PBEsol gives YYbAl2O6 in P-3m1 a C13 of 153.5 GPa, a C33 of 289.5 GPa, a C44 of 134.5 GPa, an isotropic Poisson ratio (VRH) of 0.293, a speed of sound (longitudinal, polycrystalline) of 7.229 km/s and a speed of sound (shear waves, polycrystal) of 3.913 km/s.

PBE gives RuCuAl2 in P4/mmm a C13 of 116.2 GPa, a C33 of 224.2 GPa and a C44 of 99.74 GPa.

PBE+D3(BJ) gives In3GaSe2S2 in P3m1 a C13 of 13.27 GPa, a C33 of 34.46 GPa and a C44 of 9.79 GPa.

PBE predicts that CsPbCl2Br in P4/mmm has a C13 of 7.14 GPa, a C33 of 44.85 GPa, a C44 of 4.43 GPa, an isotropic Poisson ratio (VRH) of 0.313, a speed of sound (longitudinal, polycrystalline) of 2.815 km/s and a speed of sound (shear waves, polycrystal) of 1.468 km/s.

PBEsol gives GaAlP2 in P-4m2 a C13 of 63.27 GPa, a C33 of 131.3 GPa, a C44 of 62.83 GPa, an isotropic Poisson ratio (VRH) of 0.260, an empirical Vickers hardness estimate of 7.426 GPa and a speed of sound (longitudinal, polycrystalline) of 6.833 km/s.

LDA gives Sc2Se2Te in R-3m a C13 of 19.60 GPa, a C33 of 56.96 GPa and a C44 of 15.16 GPa.

PBE gives rutile VO2 in #136 a C13 of 146.0 GPa, a C33 of 441.0 GPa, a C44 of 125.9 GPa and an isotropic Poisson ratio (VRH) of 0.280.

PBEsol gives LiAgCl2 in P4/mmm a C13 of 34.90 GPa, a C33 of 69.87 GPa, a C44 of 10.98 GPa, an isotropic Poisson ratio (VRH) of 0.371, a speed of sound (longitudinal, polycrystalline) of 3.981 km/s and a speed of sound (shear waves, polycrystal) of 1.802 km/s.

PBE gives gamma-MoC in #187 a C13 of 163.2 GPa, a C33 of 849.6 GPa, a C44 of 252.6 GPa, an isotropically averaged Drude plasma energy of 4.137 eV, an ωp (basal plane) of 4.308 eV and a Drude ħω_p (c-axis component) of 3.771 eV.

PBEsol gives NbTeF2 in #123 a C13 of 20.32 GPa, a C33 of 253.7 GPa, a C44 of 22.93 GPa, an isotropic Poisson ratio (VRH) of 0.324, a speed of sound (longitudinal, polycrystalline) of 5.381 km/s and a speed of sound (shear waves, polycrystal) of 2.746 km/s.

PBE gives CuIr in #187 a C13 of 128.1 GPa, a C33 of 343.4 GPa, a C44 of 51.92 GPa, an isotropic Poisson ratio (VRH) of 0.337, a speed of sound (longitudinal, polycrystalline) of 4.688 km/s and a speed of sound (shear waves, polycrystal) of 2.323 km/s.

Experiment gives SiC (6H, P63mc) a Vickers hardness of 25 GPa (approximate value, substrate in annealed joint). Experiment gives SiC (phase not stated) a longitudinal speed of sound of 11400 m/s (ceramic, sintered plate, average of nine points, ultrasonic pulse-echo). Experiment gives SiC (α, P63mc) a Poisson's ratio of 0.14 (ceramic, sintered). PBEsol predicts that 2H-SiC in P63mc has a C13 of 56.38 GPa, a C33 of 545.2 GPa, a C44 of 150.0 GPa, an isotropic Poisson ratio (VRH) of 0.174, an empirical Vickers hardness estimate of 27.89 GPa and a speed of sound (longitudinal, polycrystalline) of 12.07 km/s.

PBE predicts that ZnSiN2 in #160 has a C13 of 80.70 GPa, a C33 of 341.0 GPa and a C44 of 74.94 GPa.

PBEsol gives Al3P2As in #119 a C13 of 62.20 GPa, a C33 of 120.4 GPa, a C44 of 56.62 GPa, an isotropic Poisson ratio (VRH) of 0.274, an empirical Vickers hardness estimate of 6.581 GPa and a speed of sound (longitudinal, polycrystalline) of 7.025 km/s.

PBE predicts that Ga5InP3As3 in #156 has a C13 of 30.11 GPa, a C33 of 138.9 GPa and a C44 of 36.67 GPa.

GFN1-xTB (tight binding) predicts that Ga5AlAs5Sb in P3m1 has a C13 of 30.37 GPa, a C33 of 120.5 GPa and a C44 of 21.35 GPa.